Simulation summary

- tetragonal InPd₅As (100) (P4/mmm), top layer a half-occupied layer of Pd₂In, then Pd₃As: r2SCAN surface formation energy 1.39 J/m²